Calculated properties

At the HSE06@PBE level, HfZrO4 (space group P-4m2) (-0.75% biaxial strain in the (001) plane) shows a theoretical minimum direct energy gap of 6.500 eV.

At the PBEsol0 level, SnSi2C3 (space group P3m1) shows a theoretical minimum direct energy gap of 3.415 eV.

According to HSE06@PBE, PbZrSr2O6 (space group P4/mmm, tetragonal) (in the unit cell of Ba2ZrPbO6) has a theoretical minimum direct energy gap of 3.627 eV.

At the DFT-LDA level, SnGe2N4 (space group Imma) (+2% biaxial strain in the (001) plane) shows a theoretical minimum direct energy gap of 0.570 eV.

According to optB88-vdW, BaB2ZrO6 (space group R-3, rhombohedral) has a theoretical minimum direct energy gap of 4.429 eV.

According to PBE+D4, barium carbonate (space group R32, rhombohedral) has a theoretical minimum direct energy gap of 4.482 eV.

According to r2SCAN+D3(BJ), ZnMg6S7 (space group R-3m, rhombohedral) (+1% [0001] uniaxial strain) has a theoretical minimum direct energy gap of 2.815 eV.

At the DFT-LDA level, Ti2ZrBa3O9 (space group Pmm2, orthorhombic) shows a theoretical minimum direct energy gap of 2.494 eV.